crystal	system	method	remark	binding energy (positive if bound) relative to interstitial H 9.1 Å into the InP (Fermi level at the VBM of InP) [eV]	binding energy (positive if bound) relative to interstitial H 9.1 Å into the InP (Fermi level at mid-gap of InP) [eV]
In dangling bond (backed by two P and one O) with added H near the interface of Al2O3 on In-terminated InP(001)	0.4 Å into InP from interface 1 (cation-terminated top (001) face of InP, in contact with Al2O3)	r²SCAN	one site in one model; includes a wider rearrangement of the stack; a lower structure may be missing; not checked against measurements	-0.09	0.91